Relaxed structures from a DFT study of Mg on Sb's site in BiSbTe3 (P2/m)

They can include metastable forms and reference structures, such as a clean host or a free molecule. Learned potentials proposed many of the starting structures, and made any amorphous part.

A periodic cell (Bi10MgSb9Te30, charge -1), relaxed in r2SCAN+rVV10 with forces of up to 0.10 eV/Å left:
50
Lattice="-7.5259 8.6777 0.0044 5.0161 4.3389 10.3884 2.5098 8.6777 -10.3928" pbc="T T T"
Sb 1.276 10.868 -8.408
Bi -2.535 13.033 -8.382
Te 0.094 8.663 -6.702
Te 0.097 13.022 -6.743
Te 3.729 10.853 -6.632
Te -3.798 15.188 -6.633
Te -1.197 6.524 -3.766
Te -1.205 15.172 -3.768
Te -1.181 10.836 -3.687
Te -5.099 13.03 -3.691
Te 2.394 8.714 -3.632
Te 2.392 12.979 -3.6
Bi -2.479 12.976 -2.054
Bi 4.993 12.998 -2.05
Sb 1.28 6.542 -2.024
Bi -2.487 8.692 -2.047
Sb -6.288 10.843 -1.998
Mg 1.24 10.825 -1.966
Sb 1.261 15.135 -2.018
Bi -2.532 17.328 -2.048
Te -0.003 4.336 -0.001
Te -3.765 6.504 0.005
Te 3.756 6.509 0.005
Te -7.52 8.676 -0.001
Te 0.025 8.736 -0.035
Te -3.759 10.848 -0.001
Te 3.737 10.846 -0.028
Te 0.046 12.956 -0.029
Te 3.771 15.185 -0.012
Te -0.002 17.353 0.004
Bi 2.505 4.356 2.028
Sb -1.232 6.527 1.97
Bi -5.031 8.684 2.028
Bi 2.517 8.681 2.027
Sb -1.216 10.848 1.966
Sb 6.288 10.852 1.977
Bi 2.509 13.021 2.026
Sb -1.22 15.182 1.979
Te 1.22 6.513 3.745
Te -2.407 8.657 3.67
Te 5.121 8.657 3.671
Te -2.407 13.002 3.673
Te 1.203 15.18 3.735
Te 1.22 10.85 3.755
Te 3.795 6.508 6.626
Te -3.737 10.831 6.63
Te -0.086 8.683 6.707
Te -0.104 13.03 6.709
Bi 2.527 8.675 8.351
Sb -1.28 10.832 8.401

A periodic cell (Bi10MgSb9Te30, charge +1), relaxed in r2SCAN+rVV10 with forces of up to 0.14 eV/Å left:
50
Lattice="-7.5259 8.6777 0.0044 5.0161 4.3389 10.3884 2.5098 8.6777 -10.3928" pbc="T T T"
Bi -2.475 13.019 -8.373
Sb 1.267 10.82 -8.349
Te 0.107 8.698 -6.678
Te 0.11 12.963 -6.659
Te -3.785 15.222 -6.621
Te -1.188 6.513 -3.774
Te 2.474 9.495 -3.671
Te 2.47 12.341 -3.678
Te -5.138 13 -3.696
Te -1.25 15.219 -3.744
Te -1.183 10.861 -3.61
Sb -6.288 10.768 -2.057
Bi 5.055 12.907 -2.077
Bi -2.552 13.018 -2.059
Bi -2.525 17.453 -2.061
Bi -2.477 8.676 -2.049
Sb 1.149 6.359 -1.917
Sb 1.126 15.288 -1.88
Mg 0.991 10.859 -1.594
Te 0.051 4.397 -0.138
Te 0.062 17.289 -0.106
Te -3.717 6.437 -0.015
Te 3.769 6.582 -0.014
Te -0.002 8.683 0.02
Te -3.764 10.843 -0.035
Te 3.732 10.851 0.049
Te -0.006 13.014 0.019
Te 3.777 15.177 -0.048
Te 0.01 21.647 -0.028
Bi 2.545 4.396 1.939
Bi -4.998 8.633 1.925
Sb -1.232 6.511 2.044
Sb -1.255 10.83 2.003
Bi 2.418 13.031 2.009
Bi 2.495 8.672 2.056
Sb 6.255 10.911 2.068
Sb -1.267 15.215 2.07
Te 1.318 2.158 3.576
Te -2.419 8.639 3.681
Te 5.085 8.695 3.733
Te -2.446 13.017 3.679
Te 1.212 6.454 3.786
Te 1.209 10.87 3.77
Te 1.199 15.203 3.76
Te 3.771 6.451 6.572
Te -3.598 10.846 6.611
Te -0.116 8.664 6.667
Te -0.043 13.02 6.651
Bi 2.458 8.61 8.277
Sb -1.183 10.875 8.365

A periodic cell (Bi20MgSb19Te60, charge -1), relaxed in r2SCAN+rVV10:
100
Lattice="10.0357 4.3389 -10.3972 -2.5098 13.0166 10.3928 12.5419 4.3389 10.384" pbc="T T T"
Te 7.597 4.34 -6.708
Te 11.222 6.507 -6.638
Te 13.852 6.503 -3.778
Te 6.39 6.503 -3.694
Te 9.941 4.382 -3.614
Te 9.943 8.629 -3.617
Bi 5.057 4.375 -2.062
Bi 12.519 8.675 -2.059
Sb 16.282 6.502 -2.007
Sb 8.794 10.801 -2.029
Mg 8.764 6.508 -1.943
Te 7.563 8.612 -0.05
Te 3.764 2.17 0.001
Te 7.562 4.398 -0.045
Te 3.764 6.507 -0.006
Te 11.225 6.506 -0.05
Te 15.054 8.675 -0.015
Te 11.293 10.847 -0.024
Te 7.525 13.024 -0.007
Bi 2.498 4.336 2.027
Bi 10.024 4.348 2.003
Sb 6.301 6.512 1.961
Sb 13.805 6.511 1.972
Bi 2.501 8.673 2.021
Bi 10.026 8.675 1.999
Bi 17.545 8.67 2.011
Sb 6.288 10.843 1.975
Sb 21.331 10.834 1.987
Sb 13.819 10.853 1.981
Bi 10.027 13.021 2.015
Bi 17.553 13.012 2.021
Sb 6.296 15.175 1.976
Sb 13.819 15.199 1.968
Bi 10.026 17.364 2.015
Te 5.095 4.348 3.671
Te 1.194 6.516 3.75
Te 8.717 6.515 3.743
Te 16.231 6.508 3.731
Te 5.097 8.678 3.67
Te 12.609 8.678 3.667
Te 8.718 10.845 3.732
Te 16.232 10.848 3.737
Te 5.093 13.005 3.668
Te 12.613 13.018 3.673
Te 20.14 13.014 3.685
Te 8.719 15.182 3.737
Te 16.238 15.19 3.742
Te 12.621 17.369 3.667
Te 3.829 6.501 6.627
Te 11.36 6.502 6.627
Te 11.355 10.84 6.623
Te 3.835 10.855 6.631
Te 3.844 15.199 6.619
Te 11.358 15.18 6.626
Te 18.889 15.168 6.606
Te 7.455 4.329 6.694
Te -0.064 8.674 6.692
Te 7.457 8.676 6.696
Te 14.988 8.676 6.69
Te 7.462 13.016 6.69
Te 14.985 13.012 6.689
Te 14.987 17.349 6.687
Bi 10.047 4.332 8.35
Bi 2.522 8.679 8.349
Bi 10.047 13.018 8.346
Bi 17.6 12.981 8.318
Bi 17.581 17.336 8.345
Bi 10.012 17.359 8.332
Sb 6.251 6.502 8.389
Sb 13.795 6.509 8.385
Bi 10.046 8.676 8.352
Sb -1.261 10.835 8.39
Sb 13.789 10.844 8.381
Sb 6.265 10.86 8.388
Bi 2.532 13.036 8.355
Sb 6.283 15.232 8.36
Sb 13.789 15.182 8.382
Te 12.544 4.34 10.377
Te 8.784 6.508 10.38
Te 5.021 8.678 10.381
Te 12.544 8.677 10.38
Te 8.783 10.846 10.384
Te 1.26 10.851 10.377
Te 5.016 13.011 10.398
Te 12.544 13.016 10.381
Te 8.787 15.184 10.387
Te 16.309 15.186 10.377
Te 12.542 17.353 10.384
Te 16.306 19.521 10.366
Sb 11.305 10.842 12.384
Bi 7.513 13.019 12.412
Sb 3.778 15.197 12.369
Sb 11.303 15.191 12.371
Bi 15.038 17.342 12.386
Te 10.105 13.02 14.073
Te 6.205 15.197 14.132
Te 13.736 15.191 14.135
Te 10.1 17.363 14.064
Te 8.848 15.175 17.015
Te 12.481 17.356 17.081

A periodic cell (Bi10MgSb9Te30, charge -1), relaxed in HSE06:
50
Lattice="-7.5259 8.6777 0.0044 5.0161 4.3389 10.3884 2.5098 8.6777 -10.3928" pbc="T T T"
Sb 1.28 10.88 -8.419
Bi -2.539 13.042 -8.397
Te 0.099 13.024 -6.769
Te 0.089 8.671 -6.74
Te 3.718 10.859 -6.668
Te -3.813 15.195 -6.672
Te -1.189 6.522 -3.732
Te -1.179 10.837 -3.653
Te -5.094 13.026 -3.652
Te -1.194 15.166 -3.73
Te 2.414 8.703 -3.596
Te 2.403 12.979 -3.571
Sb 1.276 6.542 -2.021
Bi -2.473 8.695 -2.039
Sb -6.289 10.836 -1.991
Bi -2.47 12.966 -2.043
Bi 4.996 12.994 -2.035
Sb 1.258 15.123 -2.015
Bi -2.529 17.323 -2.035
Mg 1.234 10.823 -1.948
Te -0.006 4.327 0.007
Te -3.766 6.502 0.008
Te 3.751 6.511 0.006
Te -7.514 8.676 0.004
Te 0.028 8.742 -0.033
Te -3.76 10.845 -0.002
Te 3.727 10.847 -0.032
Te 0.046 12.946 -0.035
Te 3.772 15.186 -0.009
Te -0.002 17.359 0.015
Bi 2.5 4.358 2.014
Sb -1.233 6.529 1.968
Bi -5.038 8.688 2.016
Bi 2.508 8.683 2.008
Sb -1.213 10.854 1.955
Sb 6.29 10.862 1.968
Bi 2.504 13.021 2.012
Sb -1.216 15.19 1.978
Te -2.41 8.663 3.634
Te 5.115 8.659 3.63
Te -2.412 13.008 3.638
Te 1.21 6.518 3.707
Te 1.205 10.853 3.715
Te 1.195 15.183 3.7
Te 3.809 6.502 6.663
Te -0.084 8.679 6.737
Te -3.727 10.828 6.667
Te -0.102 13.021 6.744
Bi 2.535 8.672 8.364
Sb -1.285 10.822 8.411

A periodic cell (Bi10MgSb9Te30, net moment 1 μB), relaxed in HSE06:
50
Lattice="-7.5259 8.6777 0.0044 5.0161 4.3389 10.3884 2.5098 8.6777 -10.3928" pbc="T T T"
Sb 1.27 10.879 -8.407
Bi -2.545 13.049 -8.378
Te 0.081 8.668 -6.708
Te 0.098 13.022 -6.743
Te 3.708 10.855 -6.643
Te -3.816 15.194 -6.637
Te -1.183 6.524 -3.747
Te -1.196 10.837 -3.672
Te -5.102 13.024 -3.67
Te -1.19 15.177 -3.749
Te 2.407 8.702 -3.591
Te 2.409 12.992 -3.574
Bi -2.475 8.696 -2.052
Bi -2.469 12.963 -2.057
Sb 1.278 6.527 -2.031
Sb -6.287 10.822 -2.006
Bi 4.992 12.995 -2.029
Sb 1.26 15.121 -2.026
Bi -2.523 17.322 -2.045
Mg 1.211 10.832 -1.934
Te 0.049 12.946 -0.055
Te -0.014 4.314 0.02
Te -3.775 6.5 0.013
Te 3.741 6.511 0.003
Te -7.519 8.682 0.016
Te 0.02 8.742 -0.037
Te -3.757 10.846 -0.001
Te 3.741 10.858 -0.015
Te 3.767 15.191 -0.002
Te -0.003 17.367 0.029
Bi 2.494 4.359 2.029
Sb -1.246 6.524 1.989
Bi -5.05 8.69 2.04
Bi 2.491 8.679 2.002
Sb -1.22 10.857 1.965
Sb 6.284 10.862 1.988
Bi 2.503 13.014 2.028
Sb -1.233 15.204 2.013
Te 1.207 6.519 3.719
Te -2.407 8.674 3.654
Te 5.104 8.656 3.659
Te 1.195 10.843 3.73
Te -2.415 13.009 3.664
Te 1.171 15.176 3.716
Te 3.813 6.51 6.662
Te -0.087 8.69 6.731
Te -3.733 10.837 6.655
Te -0.105 13.011 6.725
Bi 2.538 8.679 8.366
Sb -1.288 10.813 8.403

A periodic cell (Bi10MgSb9Te30, charge +1), relaxed in HSE06:
50
Lattice="-7.5259 8.6777 0.0044 5.0161 4.3389 10.3884 2.5098 8.6777 -10.3928" pbc="T T T"
Bi -2.465 13.015 -8.387
Sb 1.267 10.821 -8.342
Te 0.112 8.703 -6.723
Te 0.116 12.962 -6.688
Te -3.78 15.209 -6.676
Te -1.194 6.493 -3.741
Te 2.509 9.509 -3.686
Te 2.5 12.297 -3.683
Te -5.148 12.979 -3.672
Te -1.253 15.235 -3.697
Te -1.179 10.861 -3.585
Sb -6.289 10.753 -2.056
Bi 5.058 12.896 -2.061
Bi -2.558 13.011 -2.055
Bi -2.473 8.674 -2.047
Bi -2.528 17.468 -2.044
Sb 1.139 6.333 -1.917
Sb 1.113 15.317 -1.862
Mg 1.003 10.854 -1.581
Te 0.054 4.407 -0.146
Te 0.066 17.284 -0.102
Te -3.72 6.439 -0.007
Te 3.767 6.583 -0.007
Te -0.009 8.676 0.028
Te -3.762 10.84 -0.031
Te -0.004 13.02 0.022
Te 3.773 15.182 -0.044
Te 0.012 21.652 -0.022
Te 3.743 10.857 0.055
Bi 2.551 4.391 1.934
Bi -5.007 8.644 1.921
Bi 2.502 8.681 2.033
Sb -1.253 10.832 1.995
Bi 2.397 13.034 1.989
Sb -1.235 6.519 2.057
Sb 6.26 10.918 2.072
Sb -1.282 15.217 2.079
Te 1.294 2.164 3.564
Te 1.219 6.469 3.731
Te -2.415 8.645 3.658
Te 5.093 8.699 3.713
Te 1.2 10.876 3.734
Te -2.44 13.017 3.658
Te 1.182 15.199 3.721
Te 3.776 6.441 6.613
Te -0.129 8.681 6.693
Te -3.588 10.848 6.656
Te -0.053 13.017 6.67
Bi 2.44 8.602 8.289
Sb -1.176 10.88 8.375

A periodic cell (Bi10MgSb9Te30, charge -1), relaxed in DD-RSH-CAM:
50
Lattice="-7.5259 8.6777 0.0044 5.0161 4.3389 10.3884 2.5098 8.6777 -10.3928" pbc="T T T"
Sb 1.28 10.877 -8.415
Bi -2.537 13.039 -8.385
Te 0.093 8.669 -6.711
Te 0.099 13.023 -6.745
Te 3.721 10.859 -6.634
Te -3.808 15.193 -6.64
Te -1.194 6.522 -3.765
Te -1.2 15.168 -3.765
Te -1.172 10.836 -3.681
Te -5.096 13.028 -3.681
Te 2.401 8.716 -3.618
Te 2.393 12.971 -3.591
Bi -2.471 12.97 -2.052
Sb 1.274 6.544 -2.024
Bi -2.476 8.694 -2.047
Sb -6.291 10.839 -1.995
Mg 1.233 10.825 -1.955
Bi 4.996 12.994 -2.045
Sb 1.255 15.126 -2.019
Bi -2.53 17.325 -2.044
Te -0.005 4.331 0.005
Te -3.765 6.503 0.007
Te 3.753 6.509 0.005
Te -7.515 8.676 0.003
Te 0.029 8.743 -0.036
Te -3.759 10.845 -0.003
Te 3.727 10.847 -0.033
Te 0.048 12.945 -0.037
Te 3.771 15.187 -0.01
Te -0.001 17.356 0.012
Bi 2.501 4.357 2.025
Sb -1.229 6.528 1.97
Bi -5.036 8.687 2.028
Bi 2.51 8.683 2.02
Sb -1.211 10.851 1.959
Sb 6.289 10.859 1.97
Bi 2.506 13.021 2.023
Sb -1.214 15.185 1.98
Te 1.216 6.516 3.74
Te -2.407 8.661 3.661
Te 5.118 8.657 3.658
Te 1.21 10.851 3.75
Te -2.409 13.005 3.665
Te 1.198 15.183 3.732
Te 3.804 6.502 6.63
Te -3.731 10.828 6.632
Te -0.086 8.68 6.71
Te -0.104 13.024 6.718
Bi 2.533 8.673 8.353
Sb -1.286 10.824 8.407

A periodic cell (Bi10MgSb9Te30, net moment 1 μB), relaxed in DD-RSH-CAM:
50
Lattice="-7.5259 8.6777 0.0044 5.0161 4.3389 10.3884 2.5098 8.6777 -10.3928" pbc="T T T"
Sb 1.271 10.875 -8.402
Bi -2.543 13.046 -8.366
Te 0.083 8.667 -6.681
Te 0.098 13.02 -6.719
Te 3.712 10.856 -6.611
Te -3.812 15.192 -6.608
Te -1.188 6.524 -3.778
Te -1.197 15.179 -3.781
Te -1.189 10.837 -3.7
Te -5.102 13.026 -3.697
Te 2.396 8.716 -3.612
Te 2.4 12.984 -3.595
Bi -2.478 8.695 -2.061
Bi -2.471 12.967 -2.066
Bi -2.525 17.324 -2.053
Sb 1.276 6.531 -2.034
Sb -6.289 10.825 -2.011
Bi 4.992 12.996 -2.039
Sb 1.257 15.124 -2.03
Mg 1.21 10.835 -1.94
Te 0.052 12.945 -0.057
Te 0.006 0.005 0.011
Te -0.013 4.318 0.017
Te -3.773 6.501 0.012
Te 3.743 6.509 0.003
Te 0.021 8.743 -0.039
Te -3.757 10.846 -0.001
Te 3.741 10.857 -0.015
Te 3.765 15.192 -0.003
Te -0.002 17.363 0.027
Bi 2.495 4.358 2.039
Sb -1.242 6.523 1.991
Bi 2.494 8.678 2.014
Sb -1.219 10.855 1.971
Sb 6.283 10.859 1.991
Bi 2.504 13.014 2.038
Sb -1.23 15.198 2.015
Bi -5.047 8.689 2.051
Te -2.407 8.67 3.679
Te 5.106 8.654 3.684
Te -2.415 13.005 3.69
Te 1.175 15.176 3.747
Te 1.212 6.518 3.75
Te 1.201 10.842 3.761
Te 3.806 6.51 6.631
Te -3.738 10.838 6.623
Te -0.086 8.691 6.706
Te -0.105 13.014 6.701
Bi 2.536 8.679 8.356
Sb -1.289 10.816 8.399

A periodic cell (Bi10MgSb9Te30, charge +1), relaxed in DD-RSH-CAM:
50
Lattice="-7.5259 8.6777 0.0044 5.0161 4.3389 10.3884 2.5098 8.6777 -10.3928" pbc="T T T"
Bi -2.469 13.015 -8.372
Sb 1.268 10.822 -8.339
Te 0.106 8.702 -6.696
Te 0.115 12.962 -6.665
Te -3.778 15.214 -6.645
Te -1.19 6.502 -3.772
Te 2.49 9.508 -3.693
Te 2.474 12.313 -3.7
Te -5.148 12.992 -3.696
Te -1.25 15.229 -3.729
Te -1.172 10.86 -3.606
Bi -2.477 8.672 -2.058
Sb -6.29 10.762 -2.061
Bi 5.05 12.899 -2.077
Bi -2.554 13.015 -2.064
Bi -2.526 17.461 -2.057
Sb 1.149 6.354 -1.923
Sb 1.123 15.298 -1.874
Mg 0.999 10.857 -1.585
Te 0.051 4.401 -0.145
Te 0.062 17.289 -0.103
Te -3.718 6.438 -0.01
Te 3.77 6.582 -0.009
Te -0.008 8.677 0.027
Te -3.763 10.84 -0.034
Te -0.007 13.02 0.023
Te 3.776 15.184 -0.044
Te 0.007 21.65 -0.025
Te 3.741 10.856 0.054
Bi 2.549 4.389 1.943
Bi -5.001 8.642 1.932
Sb -1.252 10.831 2.001
Bi 2.411 13.032 2.006
Sb -1.233 6.511 2.059
Bi 2.503 8.682 2.051
Sb 6.255 10.914 2.077
Sb -1.276 15.219 2.078
Te 1.3 2.16 3.595
Te -2.412 8.641 3.678
Te 5.092 8.693 3.739
Te -2.437 13.015 3.676
Te 1.187 15.199 3.749
Te 1.222 6.463 3.762
Te 1.207 10.875 3.765
Te 3.768 6.443 6.58
Te -3.593 10.848 6.627
Te -0.054 13.02 6.648
Te -0.13 8.673 6.67
Bi 2.447 8.606 8.273
Sb -1.179 10.876 8.37
